{"formula": "Cs2PoBrCl5", "sg": "I4mm", "case": "+3% (100) biaxial strain", "xc": "DFT (PBEsol)", "calculated minimum direct band gap [eV]": 3.280}
{"formula": "Ti3Ru", "sg": "Immm", "xc": "r²SCAN+rVV10", "ΔH_f [eV atom⁻¹]": -0.44}
{"formula": "In3As2S", "sg": "P-3m1", "xc": "HSE06 hybrid DFT", "calculated bandgap energy [eV]": 0.00}
{"formula": "KBaHgBi", "sg": "F-43m", "xc": "WC", "hole effective mass m_h* harmonically averaged over directions [m_e]": 0.395}
{"formula": "ZrTi3C4", "sg": "Pmmm", "xc": "r2SCAN meta-GGA", "bulk resistivity at room temperature [uOhm cm]": 16.9}
{"formula": "TeI3", "sg": "Cm", "case": "fixed TeBr3 cell", "xc": "optB88-vdW", "remark": "without LO-TO splitting", "highest-frequency Γ mode without LO–TO splitting [1/cm]": 195}
{"formula": "AcBr2I", "sg": "Cmcm", "case": "uniaxial strain ∥ [010]: +1%", "xc": "r2SCAN meta-GGA", "static dielectric constant κ": 10.0}
{"formula": "Ga3AlN3As", "sg": "Pm", "xc": "PET-MAD-S 1.6 (machine-learned potential)", "remark": "without LO-TO splitting", "highest-frequency Γ mode without LO–TO splitting [1/cm]": 650}
{"formula": "3R-MoS2", "sg": "R3m", "case": "+1.2% shear deformation between [1-100] and [0001]", "xc": "DFT-LDA", "softest optical mode frequency at q = 0 (negative if unstable) [1/cm]": 290.9}
{"formula": "TiMn2S6", "sg": "P-3m1", "xc": "r²SCAN+SOC", "calculated bandgap energy [eV]": 0.17}
{"formula": "SrMg2P2O8", "sg": "P-3", "xc": "DD-r²SCANH", "calculated bandgap energy [eV]": 9.19}
{"formula": "ScInSSe", "sg": "R3m", "xc": "SCAN+rVV10", "V/N [Å3/atom]": 24.3}